Calculated properties

crystal  space group  system  theory  remark  smallest-magnitude ¹¹B A-tensor principal component [MHz]  ¹¹B principal hyperfine component A<sub>2</sub> (intermediate in magnitude) [MHz]  largest-magnitude principal value of A(¹¹B) [MHz]  core contribution to A<sub>iso</sub>(¹¹B) [MHz]
h-BN  #194  complex of C replacing B and a B vacancy (C<sub>B</sub>–V<sub>B</sub>), at the measured lattice, charge 0, spin 1, about Cs symmetry, nucleus: B with 3 N at 1.39 to 1.47 Å, 3.95 Å from the atom with the most spin  hybrid DFT (HSE06)  not fully relaxed; in a test radical the isotropic part was over 25% off the all-electron value  0.21  -8.43  -11.1  0.72